Calculated properties

Formula  Space group  Method  Remark  Formation energy from the elements [eV atom⁻¹]
Ti-Rh-In compound Ti4RhIn  P4/mmm, tetragonal  PBEsol  -  -0.4
hafnium vanadium oxide HfV2O4  I41/amd, tetragonal  PBEsol  -  -2.5
Ir-Ga compound IrGa2  Immm, orthorhombic  HSE06  -  -0.5
potassium sodium hydride KNa2H3  Immm, orthorhombic  LDA  -  -0.3
zirconium ruthenium vanadium nitride Zr2RuVN4  P3m1, trigonal  LDA  -  -1.1
BeCd3SeTe3  Pmm2, orthorhombic  MS-PBEl  -  -0.4
titanium rhodium phosphide TiRhP  F-43m, cubic  PBEsol  -  -1.0
cesium gold hydride Cs2AuH  R-3m, rhombohedral  PET-MAD-S 1.6 (machine-learned potential)  -  -0.2
Ga2SSe2  Imm2, orthorhombic  PET-OMat-S (machine-learned potential)  -  -0.6
Ba-Cu-Zn-In compound BaCuZnIn  R3m, rhombohedral  HSE06  -  -0.2
Cd3HgSSeTe2  Amm2, orthorhombic  HSE06  -  -0.5
lead tantalum oxide Pb3Ta2O8  R-3m, rhombohedral  r2SCAN  -  -2.2
sodium silver aluminum sulfide NaAgAl2S4  I-4, tetragonal  r2SCAN+rVV10  -  -1.2
barium cobalt iridium arsenide Ba2Co3IrAs4  C222, orthorhombic  HSE06  doubtful  -0.7
InAlPSb  R3m, rhombohedral  LDA  -  -0.2
Mg2Si2PSb2As  C2, monoclinic  SevenNet-l3i5 (machine-learned potential)  -  -0.2
Tl2GeS  I-42d, tetragonal  BEEF-vdW  -  0.1
Sc2Rh2Zn  Immm  MACE-MPA-0 (machine-learned potential)  -  -0.8
Sr-Ag-Al compound SrAg2Al  R-3m, rhombohedral  HSE06  doubtful: it includes the strain energy of another functional's geometry  -0.2
strontium magnesium lead sulfide Sr2MgPbS4  P2/m, monoclinic  r2SCAN  -  -1.8
Cd2Zn4S2TeSe3  C2, monoclinic  r2SCAN  -  -0.8
Sr3AsSb  Pmmn  HSE06  -  -1.2
Sc-Ti compound ScTi5  P-62m, hexagonal  PBEsol  -  0.0
In2SbTe  P4/mmm, tetragonal  PBEsol  -  -0.2
TaMo2Ga  P4/mmm  WC  -  -0.1
lutetium boride Lu2B  Fm-3m, cubic  SevenNet-l3i5 (machine-learned potential)  -  0.0
titanium niobium molybdenum germanide TiNbMoGe  P4mm, tetragonal  r2SCAN+rVV10  -  -0.4
Mg2PdH4  I4/mmm  r2SCAN  -  -0.2
SnGe7  P3m1  MS-B86bl  doubtful: it includes the strain energy of another functional's geometry  0.0
silver indium aluminum telluride AgIn4AlTe8  P-42m, tetragonal  r2SCAN  -  -0.4
NiZrO3  R-3  r2SCAN  -  -2.6
Ni-Rh-Al compound NiRhAl2  P3m1, trigonal  HSE06  -  -0.3